Simulation summary

At the r2SCAN level, VWC<sub>2</sub> [Pmm2] (remark: doubtful) shows a density of electronic states g(E) within roughly 0.4 eV on either side of the Fermi level of 0.601 states/eV per atom.
According to HSE06@PBE, the (001) surface plane of orthorhombic perovskite ZrSrO<sub>3</sub> [Pnma] (5.8 Å thick) has a calculated smallest direct gap of 4.856 eV.
At the GLLB-SC level, ZnMgF<sub>4</sub> [I4<sub>1</sub>md] (remark: doubtful) shows a hole effective mass m<sub>h</sub>* harmonically averaged over directions of 2.952 mₑ.
At the PET-OMat-S (machine-learned potential) level, Ni<sub>3</sub>Co<sub>3</sub>Fe<sub>2</sub> [P-4m2] shows a B<sub>0</sub> of 175 GPa.
At the r2SCAN level, a carbon dopant on a nitrogen site (C<sub>N</sub>) (site 5 of 8) in Al<sub>3</sub>Ga<sub>2</sub>In<sub>3</sub>N<sub>8</sub> [Pm] (doped with 6.25% carbon) (remark: doubtful: two programs disagree under PBEsol) shows a total magnetic moment per cell of 0.997 Bohr magnetons.
According to PBEsol, the (11-20) surface plane of HgCdS<sub>2</sub> [P3m1] (8.3 Å thick) has an EA of 4.56 eV.
According to PBE, a neutral carbon monovacancy (V<sub>C</sub>) in ZrHf<sub>2</sub>CN<sub>2</sub> [Imm2] (supercell of 30 atoms) has an average outward breathing displacement of the defect's nearest neighbours of 0.082 angstrom and a largest displacement of a host atom of 0.097 angstrom.
According to PBE, a neutral gallium-on-indium antisite (Ga<sub>In</sub>) in CuPt-ordered GaInP<sub>2</sub> (28-atom simulation cell, with respect to the elemental phases) has a formation energy of -0.47 eV.
At the PBE level, an atomically thin sheet of GeTiO<sub>3</sub> [R-3] (2-layer) shows an E<sub>vac</sub> − E<sub>VBM</sub> of 5.26 eV.
According to LDA, beta-ZrSi [Cmcm] has a density of electronic states g(E) within roughly 0.2 eV on either side of the Fermi level of 0.273 states/eV per atom.
At the PBEsol level, Co3PtSi4 [R3] shows a density of electronic states g(E) within roughly 0.4 eV on either side of the Fermi level of 0.363 states/eV per atom.
According to LDA, InAlZnSe<sub>4</sub> [I-4] has an elastic tensor component C<sub>33</sub> of 62.64 GPa, an elastic tensor component C<sub>44</sub> of 30.09 GPa, a highest Γ-point phonon frequency of the simulation cell of 366.7 1/cm, a formation energy referenced to the I-4 phases of ZnIn<sub>2</sub>Se<sub>4</sub> and ZnAl<sub>2</sub>Se<sub>4</sub> of 0.346 meV atom⁻¹, a Poisson's ratio (Voigt–Reuss–Hill average) of 0.269 and a longitudinal sound velocity v<sub>l</sub> (polycrystalline) of 3.852 km/s.
According to PBEsol, an atomically thin sheet of MoWO<sub>6</sub> [Pmc2<sub>1</sub>] (thickness 1 layer) (remark: doubtful) has an EA of 7.81 eV.
According to PBEsol, MnFePtNi [P4mm] has a net magnetic moment μ of 1.83 μ_B/atom.
At the PBEsol level, AlGa<sub>3</sub>N<sub>3</sub>P [P3m1] shows a lattice constant a of 3.316 angstrom and a c-axis length of 11.09 angstrom.
According to PET-MAD-S 1.6 (machine-learned potential), Zr<sub>3</sub>Hf<sub>2</sub>SiCN<sub>3</sub> [Imm2] has an atomic volume of 13.6 Å^3/atom.
At the PBE level, a neutral Ga vacancy (site 2 of 6) in a sheet of Ga2TeSe (36-atom cell) shows a calculated widest band gap in the vicinity of the Fermi level of 1.103 eV and a calculated energy separation between the highest filled and lowest empty states of 0.000 eV.
According to PBE, a neutral Mg vacancy in wurtzite MgTe [P63mc] (36-atom cell) has an average outward breathing displacement of the defect's nearest neighbours of -0.060 angstrom and a largest displacement of a host atom of 0.131 angstrom.
According to PBEsol, C substituting for N in BN [Cmc21] (under +1% of biaxial strain in the (11-20) plane, 1 in 16) has a lattice constant a of 2.543 angstrom, a b lattice parameter of 4.448 angstrom, a c-axis length of 4.247 angstrom, an average distance from the dopant site to its 4 nearest neighbors of 1.585 angstrom and a relative change in volume per atom of 0.221 %.
At the PBEsol level, AgHF2 [R-3m] shows a lattice constant a of 3.711 angstrom, a c-axis length of 14.01 angstrom, a crystallographic density D<sub>x</sub> of 4.379 g/cm³, a ⟨d<sub>NN</sub>⟩ of 1.471 angstrom and a shortest nearest-neighbor distance of 1.145 angstrom.
At the PBE level, Si<sub>7</sub>Ge [P-43m] shows a crystallographic density D<sub>x</sub> of 2.688 g/cm³, a ⟨d<sub>NN</sub>⟩ of 2.377 angstrom, a lattice constant a of 5.499 angstrom, a mean interatomic distance between silicon and its 4 nearest neighbouring atoms of 2.377 angstrom and a mean interatomic distance between germanium and its 4 nearest neighbouring atoms of 2.409 angstrom.
At the PBEsol level, the (010) surface plane of Pt<sub>5</sub>PdGe<sub>3</sub> [Amm2] (11.8 Å thick) shows a surface energy σ of 1.59 J m-2.
According to PBE0@PBE, the (11-20) surface plane of YLaO<sub>3</sub> [P3m1] (7.6 Å thick) has an E<sub>vac</sub> − E<sub>VBM</sub> of 5.73 eV.
At the PBEsol level, Ge<sub>2</sub>SnSiO<sub>8</sub> [Immm] shows an E<sub>form</sub> of -1.94 eV per atom.
At the PBE+D3(BJ) level, a neutral Se-on-W antisite in WMoSe4 [P-6m2] (24-atom cell, from the pure elements) shows a formation energy of 4.83 eV.
According to PBE, the (001) surface plane of FeMo<sub>2</sub> [Fmmm] (12.9 Å thick) has a surface energy σ of 2.94 J m-2.
At the MACE-MPA-0+D3(BJ) (machine-learned potential) level, the (110) surface plane of cubic InP [F-43m] (6.3 Å thick) shows a surface energy σ of 0.78 J m-2. In the lab, it shows a surface energy of 0.86 J/m² (single crystal, (110) face, indentation bend fracture).
At the PBEsol level, the (11-20) surface plane of MgCaGe<sub>2</sub>Si<sub>2</sub> [R3m] (3.8 Å thick) (remark: doubtful) shows a density of electronic states g(E) within roughly 0.2 eV on either side of the Fermi level of 0.252 states/eV per atom.
According to PBEsol, GaZnAu [P-62m] (remark: doubtful) has a density of electronic states g(E) within roughly 0.2 eV on either side of the Fermi level of 0.264 states/eV per atom.
According to HSE06@PBE, ZnCdMgO<sub>3</sub> [P3m1] has a calculated band gap of 1.97 eV.
At the PBE level, β-cristobalite SiO<sub>2</sub> [I-42d] shows a lattice constant a of 5.042 angstrom, a c-axis length of 7.383 angstrom, a crystallographic density D<sub>x</sub> of 2.127 g/cm³, a ⟨d<sub>NN</sub>⟩ of 1.626 angstrom and a shortest nearest-neighbor distance of 1.626 angstrom. When it is measured, a = 5.07, c = 7.17 Å (β-cristobalite). When SiO2 (amorphous, silica glass) is measured, the density is 2.21 g/cm³.
At the CHGNet 0.3.0 (machine-learned potential) level, SnGeO4 [P-421m] shows an atomic volume of 11.2 Å^3/atom.